Calculated properties

orthorhombic TaGa2SbO8 in Cmmm, no. 65, pressure: 6 GPa; HSE; theoretical E_g (direct): 3.685 eV